DFT results

According to rev-vdW-DF2 with HSE06 band edges, W incorporated on the Y sublattice in YAG (yttrium aluminum garnet) (μ_i = μ_i(pure element) for every species) (remark: not checked against measurements) has a formation energy with Fermi level in mid gap of 6.73 eV and a most stable charge with Fermi level in mid gap of 2 e.
At the HSE06 level, a P interstitial defect in InAl7N8 (space group Cm, monoclinic) (ordered compound, μ_i set to the pure elements) (remark: a lower state may be missing; not checked against measurements) shows a formation energy with Fermi level in mid gap of 5.90 eV, a most stable charge with Fermi level in mid gap of 0.00 e, a formation energy with Fermi level at valence band top (charge +3) of -0.16 eV, a formation energy with Fermi level at valence band top (charge +1) of 3.81 eV, a formation energy with Fermi level at valence band top (charge 0) of 5.90 eV and a formation energy with Fermi level at valence band top (charge -1) of 9.04 eV.
According to HSE06, interstitial Si in monoclinic ZrO2 (space group P21/c) (with the pure elements as reservoirs) (remark: a lower state may be missing; not checked against measurements) has a formation energy with Fermi level in mid gap of -0.54 eV, a most stable charge with Fermi level in mid gap of 4 e, a formation energy with Fermi level at valence band top (charge +4) of -11.07 eV, a formation energy with Fermi level at valence band top (charge +2) of -4.13 eV and a formation energy with Fermi level at valence band top (charge 0) of 5.02 eV.
At the rev-vdW-DF2 with HSE06 band edges level, Y incorporated on the Ti sublattice in tetragonal perovskite lead titanium oxide (μ_i = μ_i(pure element) for every species) (remark: not checked against measurements) shows a formation energy with Fermi level in mid gap of 0.24 eV and a most stable charge with Fermi level in mid gap of -1 e.
At the HSE06 level, a Mo interstitial defect in B20 ruthenium monosilicide (μ_i = μ_i(pure element) for every species) (remark: an unsure finite-size correction; a lower state may be missing; a hybrid suits this metal reservoir poorly; not checked against measurements) shows a formation energy with Fermi level in mid gap of 7.33 eV, a most stable charge with Fermi level in mid gap of 2 e, a formation energy with Fermi level at valence band top (charge +3) of 6.56 eV and a formation energy with Fermi level at valence band top (charge +2) of 6.58 eV.
According to HSE06, a Co interstitial defect in silicon (μ_i = μ_i(pure element) for every species) (remark: a lower state may be missing; a hybrid suits this metal reservoir poorly; not checked against measurements) has a formation energy with Fermi level in mid gap of 0.80 eV, a most stable charge with Fermi level in mid gap of 1 e, a formation energy with Fermi level at valence band top (charge +1) of 0.23 eV and a formation energy with Fermi level at valence band top (charge 0) of 1.34 eV.
At the HSE06 level, C on Hf's site in monoclinic HfO2 (space group P21/c) (with the pure elements as reservoirs) (remark: a hybrid suits this metal reservoir poorly; not checked against measurements) shows a formation energy with Fermi level in mid gap of 9.06 eV, a most stable charge with Fermi level in mid gap of 0.00 e, a formation energy with Fermi level at valence band top (charge +1) of 8.34 eV, a formation energy with Fermi level at valence band top (charge 0) of 9.06 eV, a formation energy with Fermi level at valence band top (charge -2) of 17.87 eV and a formation energy with Fermi level at valence band top (charge -4) of 27.89 eV.
At the r2SCAN with HSE06 band edges level, C incorporated on the Ti sublattice in rhombohedral barium titanium oxide (μ_i = μ_i(pure element) for every species) (remark: not checked against measurements) shows a formation energy with Fermi level in mid gap of 7.04 eV and a most stable charge with Fermi level in mid gap of 0.00 e.